Simulation summary

When Pd3AgCu2 (P-3m1) is calculated with MS0, the N(E) within ~0.2 eV of EF is 0.500 states/eV per atom. When TaWMo2N4 (Pmm2) is calculated with AM05, the N(E) within ~0.2 eV of EF is 0.473 states/eV per atom. When Ni2As (P4/nmm) is calculated with rev-vdW-DF2, the N(E) within ~0.2 eV of EF is 0.868 states/eV per atom. When Sr2AuZn (R3m) is calculated with OFR2, the N(E) within ~0.2 eV of EF is 0.740 states/eV per atom and the average electron speed at the Fermi level is 4.875 10⁵ m/s. We ran DFT-PBEsol on CoPd3Ni4 (P4/mmm) and found that its N(E) within ~0.2 eV of EF is 1.411 states/eV per atom, its spin polarization ratio near the Fermi energy is -71.85 %, its shear modulus (VRH average) is 88.54 GPa, its modulus of elasticity (Hill average) is 233.7 GPa, its second-order elastic constant C11 is 352.6 GPa and its second-order elastic constant C12 is 117.3 GPa. We ran HISS on In4NAs3 (P3m1) and found that its N(E) within ~0.2 eV of EF is 0.033 states/eV per atom. We ran DFT (LDA) on Ba2Y2LiAg3 (I4mm) (uniaxial strain ε = -1.5% along [001]) and found that its N(E) within ~0.2 eV of EF is 0.822 states/eV per atom, its strain-induced change in total energy is 0.812 meV per atom and its uniaxial stress (tension positive) is -0.739 GPa. We ran WC on ZrGaSe (P4/nmm) and found that its N(E) within ~0.2 eV of EF is 0.505 states/eV per atom. We ran DFT (LDA) on V3Mo5 (P4/mmm) and found that its N(E) within ~0.2 eV of EF is 0.557 states/eV per atom. When Co2Ag3 (R-3m) is calculated with HISS (remark: doubtful: it relaxed to a cell whose proportions differ from the given one's by over 8%), the N(E) within ~0.2 eV of EF is 0.241 states/eV per atom, the spin polarization ratio near the Fermi energy is -7.12 % and the maximum site-projected spin moment is 1.962 Bohr magnetons. As measured, TiN (Fm-3m) has a shear modulus of 210 GPa (polycrystal, 298 K), a Young's modulus of 340 GPa and a Poisson's ratio of 0.19 (polycrystal, 298 K). We ran DFT-PBEsol on titanium nitride (P63/mmc) and found that its N(E) within ~0.2 eV of EF is 0.484 states/eV per atom, its average electron speed at the Fermi level is 4.887 10⁵ m/s, its shear modulus (VRH average) is 101.8 GPa, its modulus of elasticity (Hill average) is 267.8 GPa, its energy relative to the rock-salt phase is 143.0 meV per atom and its VRH Poisson's ratio is 0.315. When ZrAgAl (P-6m2) (uniaxial strain ε = -0.75% along [0001]) is calculated with DFT (LDA), the N(E) within ~0.2 eV of EF is 0.727 states/eV per atom and the average electron speed at the Fermi level is 3.478 10⁵ m/s.